Computed values

According to r2SCAN+rVV10 with HSE06 band edges, tetragonal TiH2(101) on orthorhombic Sr2PdO3(001) (remark: this method failed a lab check: a barrier's change between two metals on one substrate) has a Schottky barrier to the conduction band of 0.43 eV and a Schottky barrier to the valence band of 1.60 eV.

According to r2SCAN+rVV10, a cubic TmAu(110)/tetragonal AlInAs2(100) [zincblende (110)] junction (remark: this method failed a lab check: work of separation) has a work of separation of 1.62 J m-2.

According to r2SCAN+rVV10 with HSE06 band edges, cubic YZn(110) on M-GdNbO4(010) (remark: this method failed a lab check: a barrier's change between two metals on one substrate; 4f levels left out) has a Schottky barrier to the conduction band of 0.56 eV and a Schottky barrier to the valence band of 4.63 eV.

At the r2SCAN+rVV10 with HSE06 band edges level, R-3m RbDyS2(10-14) on Pca21 HfO2(110) (remark: 4f levels left out) shows a valence band discontinuity ΔEv (positive if higher in RbDyS2) of 2.16 eV and a conduction band discontinuity ΔEc (positive if higher in RbDyS2) of -0.74 eV.

According to r2SCAN+rVV10, Ni(001)/TiN(110) has a work of separation of 3.91 J m-2, an interfacial work of adhesion (bounded above by 2γ of the metal) of 3.91 J m-2, a Young–Dupré contact angle of 70 degrees and a vertical distance across the interface of 1.95 angstrom.

At the dielectric-dependent PBE0 level, amorphous Mg0.7Si0.3O1.3 on GaN (remark: a learned potential made the glass) shows a calculated dielectric film band gap (Eg) of 7.026 eV.

According to r²SCAN, amorphous SiO2/largely crystalline HfO2 with an oxide layer whose cations are 50% Al and 50% Tm (remark: a learned potential made the glass) has a Vth change of -0.088 V, a thickness added by the inserted layer of 2.242 angstrom and an energy per cation relative to the crystalline oxide of 0.296 eV.

According to r2SCAN+rVV10 with HSE06 band edges, tetragonal InGaSb2(001) [zincblende (100)]/cubic CdSe(100), fit 3 (remark: not checked against measurements) has a valence band discontinuity ΔEv (positive if higher in InGaSb2) of 1.25 eV and a conduction band discontinuity ΔEc (positive if higher in InGaSb2) of -0.02 eV.

According to r2SCAN+rVV10 with HSE06 band edges, orthorhombic Ge2ON2(100)/SiO2(101) [I-42d] has a valence band discontinuity ΔEv (positive if higher in Ge2ON2) of 1.17 eV and a conduction band discontinuity ΔEc (positive if higher in Ge2ON2) of -2.20 eV.

At the r2SCAN+rVV10 with HSE06 band edges level, Pnma PdSi(011) on P21/c SrNb2O6(101) (remark: this method failed a lab check: a barrier's change between two metals on one substrate) shows a Schottky barrier to the conduction band of 0.24 eV and a Schottky barrier to the valence band of 4.27 eV.

At the r2SCAN+rVV10 level, a trigonal SrMg2As2(0001)/cubic ZnS(110) junction shows a work of separation of 0.79 J m-2, a minimum atom–atom distance between film and substrate of 2.41 angstrom and a dipole-induced potential shift at the interface of -1.53 eV.

According to r2SCAN+rVV10, an α-CaF2(110)/hexagonal MoN(10-10) junction (remark: this method missed its lab check) has a film's out-of-plane static permittivity of 7.05.

According to r²SCAN, a film of amorphous Zr0.6Al0.4O1.8 on monolayer MoS2 (remark: a learned potential made the glass; this method failed its lab check) has a volumetric mass density of the gate dielectric of 4.509 g/cm3 and an insulator ε∞ of 3.832.

At the r²SCAN level, the interface between Be5Au and 4H-SiC(000-1) shows an interface energy of 1.39 J m-2.

According to r2SCAN+rVV10, a cubic NaBr(100)/tetragonal CdZnTe2(001) [zincblende (100)] junction has a work of separation of 0.23 J m-2, a minimum atom–atom distance between film and substrate of 2.76 angstrom and a dipole-induced potential shift at the interface of -0.98 eV.

At the r²SCAN level, a Ta3Co gate electrode on amorphous HfSiO4 (remark: a learned potential made the glass) shows a work function Φ of the detached electrode of 3.854 eV and a work of separation with slabs frozen at the interface geometry of 2.459 J m-2.